Within HSE06 hybrid DFT, Tl2TiW3O12 (C2) is found to have a calculated Eg (direct) of 4.27 eV, a calculated Eg (with SOC) of 4.16 eV and a calculated smallest same-k valence-to-conduction gap with SOC of 4.16 eV.
FrFeTe2 (Immm) was studied in HSE06 hybrid DFT, where its calculated Eg (direct) equals 1.67 eV and its calculated Eg (with SOC) equals 1.32 eV.
Tl2CaOsO6 (C2/m) was studied in HSE06 hybrid DFT, where its calculated Eg (direct) equals 1.66 eV, its calculated Eg (with SOC) equals 0.26 eV and its calculated smallest same-k valence-to-conduction gap with SOC equals 1.57 eV.
Within r2SCAN meta-GGA, KAgF3 (Pnma) is found to have a calculated Eg (direct) of 0.31 eV.
Within r2SCAN meta-GGA, NaLi2Sc3S6 (C2/m) is found to have a calculated Eg (direct) of 2.12 eV.
Within HSE06 hybrid DFT, RbHoSnBr6 (P312) (remark: 4f levels left out) is found to have a calculated Eg (direct) of 4.23 eV, a calculated Eg (with SOC) of 3.99 eV and a calculated smallest same-k valence-to-conduction gap with SOC of 3.99 eV.
C12H16Cl3Cu3N4 (P-1) was studied in HSE06 hybrid DFT, where its calculated Eg (direct) equals 2.52 eV and its calculated Eg (with SOC) equals 2.50 eV.
Within HSE06 hybrid DFT, CsCu2NbTe4 (Pna21) is found to have a calculated Eg (direct) of 1.73 eV, a calculated Eg (with SOC) of 1.55 eV and a calculated smallest same-k valence-to-conduction gap with SOC of 1.70 eV.